Task: estimate the r2SCAN result for Tl2MgF4 (space group I4/mmm).
Answer: avg. Bader vol. (Tl) 27.4 Å³, avg. Bader vol. (Mg) 4.4 Å³ and avg. Bader vol. (F) 13.8 Å³

Task: estimate the r2SCAN result for V3Cr2Ga2 (space group C2/m).
Answer: DOS at the Fermi level 0.64 per eV per atom

Q: What does r2SCAN give for wurtzite GaAs?
A: The number of 4s electrons per gallium atom in filled states is 1.1, the mean energy of the filled gallium 4s states measured from the valence band edge is -7.09 eV, the number of 4p electrons per gallium atom in filled states is 1.8, the number of 4s electrons per arsenic atom in filled states is 1.4, the mean energy of the filled arsenic 4s states measured from the valence band edge is -11.12 eV and the number of 4p electrons per arsenic atom in filled states is 3.6.

Q: What does r2SCAN give for Sr2PdHfO6 (space group P21/c)?
A: The number of 4d electrons per palladium atom in filled states is 7.8, the mean energy of the filled palladium 4d states measured from the valence band edge is -3.75 eV, the number of 5d electrons per hafnium atom in filled states is 1.9, the mean energy of the filled hafnium 5d states measured from the valence band edge is -3.26 eV, the number of 2p electrons per oxygen atom in filled states is 5.1 and the mean energy of the filled oxygen 2p states measured from the valence band edge is -2.32 eV.

Q: What does r2SCAN+rVV10 give for Mn3Rh2Te8 (space group C2/m)?
A: The saturation magnetization is 0.39 T and the spin polarization at E_F is 72 %.

Q: What does r2SCAN give for Sr2RhGa2 (space group C2/m)?
A: The reflectivity at 450 nm is 52 %, the reflectivity at 550 nm is 56 %, the reflectivity at 633 nm is 58 % and the reflectivity at 650 nm is 58 %.

Task: estimate the r2SCAN+rVV10 result for Ba2Ag3US6 (space group C2/m).
Answer: electron band mass 5.80 m0

Task: estimate the r2SCAN result for LaPd2Sb2 (space group P4/nmm).
Answer: formation energy per atom -1.0 eV per atom

Task: estimate the r2SCAN result for KSrReH9 (space group Pnma).
Answer: formation energy per atom -0.3 eV per atom

Q: What does r2SCAN give for LiY4S5 (space group I4/m)?
A: The real permittivity ε′ at 633 nm is -3.4 and the imaginary relative permittivity (2nk) at 633 nm is 1.8.

Q: What does r2SCAN give for ZrTa2 (space group P63/mmc)?
A: The N(E_F) with SOC is 1.35 per eV per atom and the E_coh with spin-orbit coupling is 6.82 eV per atom.

Task: estimate the r2SCAN+U result for K2NiRh3F12 (space group R-3m).
Answer: DOS at the Fermi level 0.25 per eV per atom

Q: What does r2SCAN give for Mg3Cu7Si4 (space group C2/m)?
A: The absorption cross section per unit volume of a small sphere in water from 400 to 700 nm is 16 μm²/μm³ and the absorption cross section per unit volume of a small sphere in water from 700 to 1350 nm is 4.7 μm²/μm³.

Q: What does r2SCAN give for NbNi12Al3 (space group P4/mmm)?
A: The avg. Bader vol. (Nb) is 11.9 Å³, the avg. Bader vol. (Ni) is 12.7 Å³ and the avg. Bader vol. (Al) is 5.2 Å³.

Task: estimate the r2SCAN result for Ba2PtAu2 (space group C2/m).
Answer: K_0 45 GPa

Task: estimate the r2SCAN result for La2NiPd (space group Amm2).
Answer: plasma frequency ω_p 4.58 eV, root-mean-square Fermi velocity 5.14 ×10⁵ m/s, product of resistivity and mean free path 12.4 ×10⁻¹⁶ Ω m², minimum plasma energy ħω_p 3.78 eV, maximum Drude plasma frequency 5.17 eV and resistivity scaling figure of merit ρλ for the best axis 9.60 ×10⁻¹⁶ Ω m²